compound  system  functional  remark  result
bare Co(0001)  reaction Ru(EtCp)2 → Ru(EtCp)* + EtCp* (Ru(EtCp)2 = bis(ethylcyclopentadienyl)ruthenium) at a full inhibitor layer of (dimethylamino)trimethylsilane (bound by SiMe3(NMe2) → SiC5H14N* + ½ H2; 2.0 per nm²), less one molecule per cell,, 1.47 nm² cell, gas at 10 Pa  transition-state theory on r2SCAN+rVV10  not checked against measurements; from a constrained structure, not a true saddle; with estimated vibrations  Arrhenius activation energy of the reaction from the adsorbed state at 250 °C 0.89 eV; log10(ν / s⁻¹) of the reaction out of the adsorbed state at 250 °C 13.1; log10(k/s⁻¹) from the adsorbed state at 250 °C 4.5; log10 kr (reverse reaction, kr in s⁻¹) at 250 °C -1.2; log10(r_fwd / s⁻¹) per site at 250 °C, reverse reaction neglected 1.7
clean W(110) surface  reaction Ru(tmm)(CO)3 → C7H5O3Ru* + H* (by C-H scission; Ru(tmm)(CO)3 = tricarbonyl(trimethylenemethane)ruthenium) at a full inhibitor layer of pyridine (bound by pyridine → C5H4N* + ½ H2; 4.7 per nm²), supercell area 1.48 nm², p_gas = 10 Pa  transition-state theory on optB88-vdW//r2SCAN+rVV10  not checked against measurements; from a constrained structure, not a true saddle; the inhibitors move aside, over an unknown barrier; the top may be a constrained point on the way into the layer; with estimated vibrations  Arrhenius activation energy of the reaction from the adsorbed state at 250 °C 2.64 eV; log10(k/s⁻¹) from the adsorbed state at 250 °C -15.0; log10 kr (reverse reaction, kr in s⁻¹) at 250 °C 3.8; lg of the reactive collision probability at the surface at 250 °C -28.0
methylated amorphous SiO2 (a model of SiOCH), with 2.8 Si-CH3 and 1.4 OH per nm²  reaction O-H* + Hf(OiPr)4 → O-Hf(OiPr)3* + iPrOH (Hf(OiPr)4 = tetraisopropoxohafnium), 1.45 nm² cell, gas at 10 Pa  transition-state theory on optB88-vdW//r2SCAN+rVV10  r2SCAN+rVV10 missed its lab check on sticking probabilities; one patch of a glass that a learned potential made; the slab may have a lower form  Arrhenius activation energy of the reaction from the adsorbed state at 250 °C 0.02 eV; log10(k/s⁻¹) from the adsorbed state at 250 °C 12.9; log10 kr (reverse reaction, kr in s⁻¹) at 250 °C 7.7; lg of the reactive collision probability at the surface at 250 °C 0.0
β-phase Si3N4(0001) covered by 6.0 OH and 6.0 NH per nm²  reaction O-H* + Ru(PhEt)(Et-chd) → O-Ru(PhEt)(Et-chd·H)* (Ru(PhEt)(Et-chd) = (1-ethyl-1,4-cyclohexadiene)(ethylbenzene)ruthenium), supercell area 1.50 nm², p_gas = 10 Pa  transition-state theory on ωB97M-V//r2SCAN+rVV10  r2SCAN+rVV10 missed its lab check on sticking probabilities; a lower path may exist; the slab has a lower form  Arrhenius activation energy of the reaction from the adsorbed state at 250 °C 1.10 eV; log10(k/s⁻¹) from the adsorbed state at 250 °C 1.5; log10 kr (reverse reaction, kr in s⁻¹) at 250 °C 8.9; log10(r_fwd / s⁻¹) per site at 250 °C, reverse reaction neglected -4.1
AlN(0001) with θ(NH2) = 0.75 and θ(NH3) = 0.25 per top-layer Al atom  reaction N-H* + MoCp2H2 → N-MoH2(C5H5)* + CpH (MoCp2H2 = bis(cyclopentadienyl)dihydridomolybdenum), supercell area 1.00 nm², p_gas = 10 Pa  transition-state theory on HSE06-D3(BJ)//r2SCAN+rVV10  r2SCAN+rVV10 missed its lab check on sticking probabilities; the polar slab has an unscreened field  Arrhenius activation energy of the reaction from the adsorbed state at 250 °C 3.43 eV; log10(k/s⁻¹) from the adsorbed state at 250 °C -20.5; lg of the reactive collision probability at the surface at 250 °C -31.3
amorphous HfO2 with 6.7 OH per nm²  reaction O-H* + HfCp(NMe2)3 → O-Hf(C5H5)(NMe2)2* + HNMe2 (HfCp(NMe2)3 = (cyclopentadienyl)tris(dimethylamido)hafnium) at a full inhibitor layer of benzenethiol (bound by PhSH + OH* → C6H5S* + H2O; 4.2 per nm²), 1.19 nm² cell, gas at 10 Pa  transition-state theory on optB88-vdW//r2SCAN+rVV10  not checked against measurements; a higher saddle may lie on the way; a surface atom is drawn up, over an unknown barrier; an unconfirmed saddle; one patch of a glass that a learned potential made; with estimated vibrations  Arrhenius activation energy of the reaction from the adsorbed state at 250 °C 3.19 eV; log10(k/s⁻¹) from the adsorbed state at 250 °C -22.7; lg of the reactive collision probability at the surface at 250 °C -32.7
clean Ru(0001) surface  reaction Hf(NMe2)4 → C8H23HfN4* + H* (by C-H scission; Hf(NMe2)4 = tetrakis(dimethylamido)hafnium) at a full inhibitor layer of C6H6 (bound by C6H6 → C6H6*; 2.5 per nm²), supercell area 1.57 nm², p_gas = 10 Pa  transition-state theory on r2SCAN+rVV10  not checked against measurements; includes a rearrangement of the surface; the inhibitors move aside, over an unknown barrier; with estimated vibrations  Arrhenius activation energy of the reaction from the adsorbed state at 250 °C 1.60 eV; log10(ν / s⁻¹) of the reaction out of the adsorbed state at 250 °C 8.6; log10(k/s⁻¹) from the adsorbed state at 250 °C -6.8; log10 kr (reverse reaction, kr in s⁻¹) at 250 °C 2.8; lg of the reactive collision probability at the surface at 250 °C -18.8
hydroxylated monoclinic ZrO2 (-111) surface with a bridging OH density of 4.5 nm⁻²  reaction O-H* + Mo(NtBu)2(NMe2)2 → O-Mo(NtBu)2(NMe2)* + HNMe2 (Mo(NtBu)2(NMe2)2 = bis(tert-butylimido)bis(dimethylamido)molybdenum), supercell area 1.33 nm², p_gas = 10 Pa  transition-state theory on r2SCAN+rVV10  this method missed its lab check on sticking probabilities; a lower path may exist; includes a rearrangement of the surface  Arrhenius activation energy of the reaction from the adsorbed state at 250 °C 0.58 eV; log10(ν / s⁻¹) of the reaction out of the adsorbed state at 250 °C 13.2; log10(k/s⁻¹) from the adsorbed state at 250 °C 7.5
a-Al2O3 with a surface OH coverage of 7.2 per nm²  reaction O-H* + MoOCl4 → O-MoOCl3* + HCl at a full inhibitor layer of aniline (bound by aniline + OH* → C6H6N* + H2O; 4.5 per nm²), supercell area 1.11 nm², p_gas = 10 Pa  transition-state theory on r2SCAN+rVV10  not checked against measurements; from a constrained structure, not a true saddle; one patch of a glass that a learned potential made; the adsorbed precursor is ionized, so this holds only at about one per cell; the slab has a lower form; with estimated vibrations  Arrhenius activation energy of the reaction from the adsorbed state at 400 °C 3.13 eV; log10(ν / s⁻¹) of the reaction out of the adsorbed state at 400 °C 12.0; log10(k/s⁻¹) from the adsorbed state at 400 °C -11.5
amorphous TiO2 with 4.1 OH per nm²  reaction [C4H9O3P]H* + MoCl5 → [C4H9O3P]MoCl4* + HCl at a full inhibitor layer of butylphosphonic acid (bound by BuPO3H2 + OH* → PC4H10O3* + H2O; 3.4 per nm²), 1.46 nm² cell, gas at 10 Pa  transition-state theory on r2SCAN+rVV10  not checked against measurements; from a constrained structure, not a true saddle; one patch of a glass that a learned potential made; the products lie above the transition state; with estimated vibrations  Arrhenius activation energy of the reaction from the adsorbed state at 400 °C 0.44 eV; log10(ν / s⁻¹) of the reaction out of the adsorbed state at 400 °C 11.2; log10(k/s⁻¹) from the adsorbed state at 400 °C 7.9; lg of the reactive collision probability at the surface at 400 °C -5.0
clean Cu(111) surface  reaction HfCp2Cl2 → Hf(C5H5)Cl2* + C5H5* (HfCp2Cl2 = dichlorobis(cyclopentadienyl)hafnium), supercell area 0.88 nm², p_gas = 10 Pa  transition-state theory on rev-vdW-DF2//r2SCAN+rVV10  this method missed its lab check on sticking probabilities; a higher saddle may lie on the way; crowded by its periodic images; the saddle covers only part of the step  Arrhenius activation energy of the reaction from the adsorbed state at 250 °C 1.05 eV; log10(k/s⁻¹) from the adsorbed state at 250 °C 2.3; log10 kr (reverse reaction, kr in s⁻¹) at 250 °C 2.9; log10(r_fwd / s⁻¹) per site at 250 °C, reverse reaction neglected -4.5
clean TiN(100) surface  reaction [C4H9S]* + RuO4 → [C4H9S]ORuO3* at a full inhibitor layer of butanethiol (bound by BuSH → C4H9S* + ½ H2; 5.6 per nm²), supercell area 1.78 nm², p_gas = 10 Pa  transition-state theory on r2SCAN+rVV10  not checked against measurements; from a constrained structure, not a true saddle; the reference layer relaxed to a lower form; the top may be a constrained point on the way into the layer; with estimated vibrations  Arrhenius activation energy of the reaction from the adsorbed state at 250 °C 1.18 eV; log10(ν / s⁻¹) of the reaction out of the adsorbed state at 250 °C 12.1; log10(k/s⁻¹) from the adsorbed state at 250 °C 0.6; lg of the reactive collision probability at the surface at 250 °C -10.0
amorphous Ta2O5 with 4.7 OH per nm²  reaction [C2H5O]* + MoO2Cl2 → Cl* + [C2H5O]MoO2Cl at a full inhibitor layer of ethanol (bound by EtOH + OH* → C2H5O* + H2O; 4.7 per nm²), 1.27 nm² cell, gas at 10 Pa  transition-state theory on optB88-vdW//r2SCAN+rVV10  not checked against measurements; from a constrained structure, not a true saddle; one patch of a glass that a learned potential made; the products lie above the transition state; the slab has a lower form; with estimated vibrations  Arrhenius activation energy of the reaction from the adsorbed state at 400 °C 0.31 eV; log10(k/s⁻¹) from the adsorbed state at 400 °C 10.9; lg of the reactive collision probability at the surface at 400 °C -1.3
a-InGaZnO4 with a surface OH coverage of 6.9 per nm²  reaction [C4H9S]* + Ru(tmm)(CO)3 → [C4H9S]Ru(tmm)(CO)2* + CO (Ru(tmm)(CO)3 = tricarbonyl(trimethylenemethane)ruthenium) at a full inhibitor layer of butanethiol (bound by BuSH + OH* → C4H9S* + H2O; 5.2 per nm²), less one molecule per cell,, supercell area 1.16 nm², p_gas = 10 Pa  transition-state theory on rev-vdW-DF2//r2SCAN+rVV10  not checked against measurements; an unconfirmed saddle; one patch of a glass that a learned potential made; the slab has a lower form; with estimated vibrations  Arrhenius activation energy of the reaction from the adsorbed state at 250 °C 2.31 eV; log10(k/s⁻¹) from the adsorbed state at 250 °C -9.4; log10 kr (reverse reaction, kr in s⁻¹) at 250 °C 9.7; lg of the reactive collision probability at the surface at 250 °C -24.0
Cu2O(100) with 5.6 bridging OH/nm² (model of native copper oxide)  reaction C4H9S* + H2O → BuSH + OH* at a full inhibitor layer of butanethiol (bound by BuSH + OH* → C4H9S* + H2O; 5.6 per nm²), supercell area 1.43 nm², p_gas = 10 Pa  transition-state theory on rev-vdW-DF2//r2SCAN+rVV10  r2SCAN+rVV10 missed its lab check on layers' densities and losses  Arrhenius activation energy of the reaction from the adsorbed state at 250 °C 1.91 eV; log10(k/s⁻¹) from the adsorbed state at 250 °C -8.7; lg of the reactive collision probability at the surface at 250 °C -21.7
amorphous WO3 surface bearing 4.1 OH groups per square nanometer, a model of the native oxide on W metal  reaction O-H* + HfI4 → O-HfI3* + HI, supercell area 1.46 nm², p_gas = 10 Pa  transition-state theory on HSE06-D3(BJ)//r2SCAN+rVV10  r2SCAN+rVV10 missed its lab check on sticking probabilities; one patch of a glass that a learned potential made  Arrhenius activation energy of the reaction from the adsorbed state at 250 °C 0.59 eV; log10(k/s⁻¹) from the adsorbed state at 250 °C 6.6; log10 kr (reverse reaction, kr in s⁻¹) at 250 °C 5.0; lg of the reactive collision probability at the surface at 250 °C 0.0
amorphous RuO2 film on Ru(0001) bearing 3.8 OH/nm² (model of the native oxide on Ru)  reaction O-H* + HfCl4 → O-HfCl3* + HCl at a full inhibitor layer of acetylacetone (enol) (bound by Hacac + OH* → C5H7O2* + H2O; 2.5 per nm²), supercell area 1.57 nm², p_gas = 10 Pa  transition-state theory on optB88-vdW//r2SCAN+rVV10  not checked against measurements; from a constrained structure, not a true saddle; its electronic state is in doubt; one patch of a glass that a learned potential made; the true top may be higher; with estimated vibrations  Arrhenius activation energy of the reaction from the adsorbed state at 250 °C 0.64 eV; log10(k/s⁻¹) from the adsorbed state at 250 °C 6.9; lg of the reactive collision probability at the surface at 250 °C 0.0
wurtzite CoO(0001) with 5.7 bridging OH per nm² (a model of cobalt's native oxide)  reaction [C2H3O2]* + Ru(tmm)(CO)3 → [C2H3O2]Ru(tmm)(CO)2* + CO (Ru(tmm)(CO)3 = tricarbonyl(trimethylenemethane)ruthenium) at a full inhibitor layer of acetic acid (bound by AcOH + OH* → C2H3O2* + H2O; 5.7 per nm²), 1.40 nm² cell, gas at 10 Pa  transition-state theory on rev-vdW-DF2//r2SCAN+rVV10  not checked against measurements; an unconfirmed saddle; this method nearly closes the oxide's gap; with estimated vibrations  Arrhenius activation energy of the reaction from the adsorbed state at 250 °C 2.15 eV; log10(k/s⁻¹) from the adsorbed state at 250 °C -7.7; log10 kr (reverse reaction, kr in s⁻¹) at 250 °C 8.8; lg of the reactive collision probability at the surface at 250 °C -22.9
Si0.5Ge0.5(100)-2×1 surface with one hydrogen atom bonded to each end of every dimer  reaction Ge-H* + GeH4 → Ge-GeH3* + H2, supercell area 1.22 nm², p_gas = 10 Pa  transition-state theory on optB88-vdW//r2SCAN+rVV10  r2SCAN+rVV10 missed its lab check on sticking probabilities; one random arrangement of the alloy  Arrhenius activation energy of the reaction from the adsorbed state at 250 °C 1.80 eV; log10(k/s⁻¹) from the adsorbed state at 250 °C -5.1; log10 kr (reverse reaction, kr in s⁻¹) at 250 °C -12.1; lg of the reactive collision probability at the surface at 250 °C -17.5
clean Mo(110) surface  reaction [CH3S]* + Mo(CO)6 → [CH3S]Mo(CO)5* + CO at a full inhibitor layer of methanethiol (bound by MeSH → CH3S* + ½ H2; 7.8 per nm²), less one molecule per cell,, supercell area 1.54 nm², p_gas = 10 Pa  transition-state theory on rev-vdW-DF2//r2SCAN+rVV10  not checked against measurements; an upper limit; from a constrained structure, not a true saddle; the top may be a constrained point on the way into the layer; with estimated vibrations  Arrhenius activation energy of the reaction from the adsorbed state at 250 °C 0.96 eV; log10(k/s⁻¹) from the adsorbed state at 250 °C -0.3; log10 kr (reverse reaction, kr in s⁻¹) at 250 °C 7.8; lg of the reactive collision probability at the surface at 250 °C -14.6